{"compound": "YSc₂InN", "space_group": "P4/mmm, tetragonal", "system": "uniaxial strain ∥ [110]: -0.75%", "method": "DFT (PBEsol)", "remark": "without LO-TO splitting", "highest zone-center phonon [cm-1]": 480}
{"compound": "Ga₂Al₄P₃As₃", "space_group": "P3m1, trigonal", "method": "r2SCAN meta-GGA", "lattice constant a [Å]": 3.929, "lattice constant c [Å]": 19.41, "density [g/cm³]": 3.616, "mean distance to the nearest neighbour [Å]": 2.399}
{"compound": "H₃OCl", "space_group": "R3m, rhombohedral", "method": "rVV10", "formation energy [eV/atom]": -0.93}
{"compound": "SrZnSn", "space_group": "P63/mmc", "method": "PET-OMAD-S (machine-learned potential)", "shear modulus (Hill average) [GPa]": 30.74, "Young's modulus (Hill average) [GPa]": 73.72, "elastic constant C11 [GPa]": 111.1, "elastic constant C12 [GPa]": 21.37, "elastic constant C13 [GPa]": 24.98, "elastic constant C33 [GPa]": 40.98}
{"compound": "Cs₂Rb₂AuIBr₂", "space_group": "Cmmm, orthorhombic", "method": "r2SCAN+D3(BJ)", "formation energy [eV/atom]": -1.60}
{"compound": "MgZnO₂", "space_group": "Pmmn, orthorhombic", "method": "r2SCAN meta-GGA", "calculated band gap [eV]": 3.09, "measured": "Mg0.5Zn0.5O (alloy): band gap = 4.5 eV (film, metastable solid solution)"}
{"compound": "NbVAu₂", "space_group": "P4/mmm, tetragonal", "system": "+1.5% equibiaxial strain in (110), other strain components zero", "method": "optPBE-vdW", "remark": "without LO-TO splitting", "highest zone-center phonon [cm-1]": 178}
{"compound": "Na3TaS2Se2", "space_group": "Fmm2", "method": "DFT-LDA", "formation energy [eV/atom]": -1.06}
{"compound": "ZrTaSe2Te2", "space_group": "P3m1", "method": "rVV10", "volume [Å³/atom]": 26.9}
{"compound": "MgPb₄SeTe₄", "space_group": "Imm2, orthorhombic", "system": "same cell size and shape as MgHg₄SeTe₄", "method": "DFT (PBEsol)", "calculated band gap [eV]": 0.00}
{"compound": "Hf2Ti2O", "space_group": "P-3m1", "method": "HSE06 hybrid DFT", "remark": "without LO-TO splitting", "highest zone-center phonon [cm-1]": 459}
{"compound": "LaPd₂Al", "space_group": "R-3m, rhombohedral", "method": "HISS", "density of states within about 0.2 eV of the Fermi level [states/eV per atom]": 0.434, "mean Fermi velocity [10⁵ m/s]": 6.684, "shear modulus (Hill average) [GPa]": 31.07, "Young's modulus (Hill average) [GPa]": 83.53, "elastic constant C11 [GPa]": 148.6, "elastic constant C12 [GPa]": 74.63}